First-principles data

When F at the Cu(111)/bcc Ta(110) coincidence interface (one solute per 0.78 nm² of interface, lattice-matched at 14:10 surface cells with a 10.2° twist, mismatch strain of 3.1% and -2.7% taken up by Ta) is calculated with RPBE (remark: not checked against measurements; an idealized interface, with no sites tried inside the Ta), the segregation energy from a substitutional site in bulk Cu (negative if bound) (most stable site) is -1.51 eV.